[r²SCAN-D4//ωB97X-D3(BJ)] gaseous Si(SiH3)F3, name: trifluoro(silyl)silane: adiabatic ionization potential = 10.31 eV
[B2GP-PLYP-D3(BJ)//ωB97X-D3(BJ)] gaseous CoO(OH)2, name: dihydroxooxocobalt (remark: not checked against measurements): IP_ad (cation rearranges during geometry optimization) = 9.33 eV, vertical EA = 2.91 eV, adiabatic electron affinity EA_ad = 3.43 eV, negative-ion vertical detachment energy = 3.99 eV
[PBE0-D3(BJ)//ωB97X-D3(BJ)] gaseous ZnFCl, name: chlorofluorozinc (remark: not checked against measurements): adiabatic ionization potential = 11.94 eV, vertical EA = 0.36 eV, adiabatic electron affinity EA_ad = 1.05 eV, negative-ion vertical detachment energy = 2.30 eV
[B2GP-PLYP-D3(BJ)//ωB97X-D3(BJ)] gaseous CBrI2, name: bromodiiodomethyl radical: adiabatic ionization potential = 7.46 eV
[B2GP-PLYP-D3(BJ)//ωB97X-D3(BJ)] gaseous GaHF2, name: difluorohydridogallium (remark: not checked against measurements): IP_ad (cation rearranges during geometry optimization) = 10.11 eV, adiabatic electron affinity EA_ad = 0.94 eV, negative-ion vertical detachment energy = 2.13 eV
[PBE0-D3(BJ)//ωB97X-D3(BJ)] gaseous CoCl(NH2), name: amidochlorocobalt (remark: not checked against measurements; a ground state's spin is unsure): adiabatic ionization potential = 9.07 eV
[CCSD(T)//ωB97X-D3(BJ)] gaseous IrOI2, name: diiodooxoiridium (remark: not checked against measurements; a ground state's spin is unsure): adiabatic ionization potential = 8.65 eV
[r²SCAN-D4//ωB97X-D3(BJ)] gaseous CoCp(N2), name: (cyclopentadienyl)(dinitrogen)cobalt (remark: not checked against measurements): adiabatic ionization potential = 7.20 eV, adiabatic electron affinity EA_ad = 0.84 eV
[r²SCAN-D4//ωB97X-D3(BJ)] gaseous SiF2BrI, name: bromodifluoroiodosilane: adiabatic ionization potential = 9.97 eV
[B2GP-PLYP-D3(BJ)//ωB97X-D3(BJ)] gaseous Zn(NiPr2), name: (diisopropylamido)zinc (remark: not checked against measurements; a ground state's spin is unsure; the ion is at best metastable): adiabatic ionization potential = 6.95 eV
[B2GP-PLYP-D3(BJ)//ωB97X-D3(BJ)] gaseous MnCl(CO)5, name: pentacarbonylchloromanganese (remark: not checked against measurements; the double hybrid and the other functionals disagree; a ground state's spin is unsure): adiabatic ionization potential = 9.57 eV
[ωB97M-V//ωB97X-D3(BJ)] gaseous Al(GeH3)Cl, name: chloro(germyl)aluminium (remark: not checked against measurements): adiabatic ionization potential = 6.69 eV
[ωB97M-V//ωB97X-D3(BJ)] gaseous CH3NCCH3 (remark: not checked against measurements): adiabatic ionization potential = 5.55 eV
[ωB97M-V//ωB97X-D3(BJ)] gaseous TeH(NEtMe), name: (ethylmethylamido)hydridotellurium (remark: not checked against measurements; the ion is at best metastable): adiabatic ionization potential = 7.41 eV
[ωB97M-V//ωB97X-D3(BJ)] gaseous In(iPr), name: isopropylindium (remark: not checked against measurements): adiabatic ionization potential = 6.63 eV
[CCSD(T)//ωB97X-D3(BJ)] gaseous WF2Cl, name: chlorodifluorotungsten (remark: not checked against measurements; a ground state's spin is unsure): adiabatic ionization potential = 8.41 eV
[PBE0-D3(BJ)//ωB97X-D3(BJ)] gaseous NiO, name: nickel monoxide (remark: the double hybrid and the other functionals disagree): adiabatic ionization potential = 9.08 eV
[PBE0-D3(BJ)//ωB97X-D3(BJ)] gaseous ZrBr3, name: zirconium tribromide (remark: not checked against measurements): adiabatic ionization potential = 7.62 eV, vertical EA = 1.27 eV
[ωB97M-V//ωB97X-D3(BJ)] gaseous CH2SO2OH (remark: not checked against measurements; DFT may falsely share the charge between the ion's pieces): AIE (cation is a loosely bound fragment complex) = 6.67 eV
[CCSD(T)//ωB97X-D3(BJ)] gaseous CuCl, name: copper monochloride (remark: not checked against measurements): adiabatic ionization potential = 10.14 eV, vertical EA = 1.31 eV, adiabatic electron affinity EA_ad = 1.33 eV, negative-ion vertical detachment energy = 1.47 eV
[ωB97M-V//ωB97X-D3(BJ)] gaseous GeMe2(O2CH), name: (formato)dimethylgermanium (remark: not checked against measurements): adiabatic ionization potential = 6.01 eV
[PBE0-D3(BJ)//ωB97X-D3(BJ)] gaseous AlCl2(NHMe), name: dichloro(methylamido)aluminium (remark: not checked against measurements): adiabatic ionization potential = 8.85 eV, adiabatic electron affinity EA_ad = 0.73 eV, negative-ion vertical detachment energy = 1.83 eV
[ωB97M-V//ωB97X-D3(BJ)] gaseous AlCl2(NC4H8), name: dichloro(pyrrolidino)aluminium (remark: not checked against measurements): adiabatic ionization potential = 8.08 eV, adiabatic electron affinity EA_ad = 0.60 eV, negative-ion vertical detachment energy = 1.72 eV
[r²SCAN-D4//ωB97X-D3(BJ)] gaseous CHBrI2, name: bromodiiodomethane (remark: not checked against measurements): IP_ad (cation rearranges during geometry optimization) = 8.94 eV, vertical EA = 0.97 eV, adiabatic electron affinity EA_ad = 1.76 eV, negative-ion vertical detachment energy = 2.54 eV
[r²SCAN-D4//ωB97X-D3(BJ)] gaseous GeBrI3, name: bromotriiodogermane (remark: not checked against measurements): IP_ad (cation rearranges during geometry optimization) = 9.07 eV, adiabatic electron affinity EA_ad = 2.80 eV
[r²SCAN-D4//ωB97X-D3(BJ)] gaseous SiClI2, name: chlorodiiodosilyl radical: adiabatic ionization potential = 7.49 eV
[r²SCAN-D4//ωB97X-D3(BJ)] gaseous SiH2FI, name: fluoroiodosilane: adiabatic ionization potential = 9.71 eV
[ωB97M-V//ωB97X-D3(BJ)] gaseous GeH2F2, name: difluorogermane (remark: not checked against measurements): adiabatic ionization potential = 12.15 eV, adiabatic electron affinity EA_ad = 0.17 eV, negative-ion vertical detachment energy = 2.47 eV
[PBE0-D3(BJ)//ωB97X-D3(BJ)] gaseous Mo(EtCp), name: (ethylcyclopentadienyl)molybdenum (remark: not checked against measurements): IP_ad (cation rearranges during geometry optimization) = 5.55 eV, vertical EA = 0.80 eV, adiabatic electron affinity EA_ad = 0.96 eV, negative-ion vertical detachment energy = 1.07 eV
[r²SCAN-D4//ωB97X-D3(BJ)] gaseous CBr3I, name: tribromoiodomethane (remark: not checked against measurements; the ion is at best metastable): IP_ad (cation rearranges during geometry optimization) = 9.26 eV
[B2GP-PLYP-D3(BJ)//ωB97X-D3(BJ)] gaseous InCl(OiPr), name: chloro(isopropoxo)indium (remark: not checked against measurements; the ion is at best metastable): adiabatic ionization potential = 7.46 eV
[ωB97M-V//ωB97X-D3(BJ)] gaseous Ge(NHMe)3, name: tris(methylamido)germanium (remark: not checked against measurements): adiabatic ionization potential = 5.66 eV